DFT results

Pd6PH3 in Pmma, no. 51 by r²SCAN → mass per unit volume 9.92 g/cm^3, E_compound − E_competing phases 35 meV per atom, atomization energy per atom 3.73 eV/atom, total DOS at the Fermi energy 0.25 per eV per atom
GaSi2Se in P3m1 by r²SCAN+rVV10 → mass per unit volume 3.80 g/cm^3, E_compound − E_competing phases 4 meV per atom, atomization energy per atom 4.18 eV/atom
WLi4O5 in P-1, no. 2 by r²SCAN+U → mass per unit volume 5.46 g/cm^3, E_compound − E_competing phases -48 meV per atom
Ga2In2AuAg3Te8 in P2, no. 3 by r²SCAN+rVV10 → mass per unit volume 6.27 g/cm^3, E_compound − E_competing phases 17 meV per atom, atomization energy per atom 3.08 eV/atom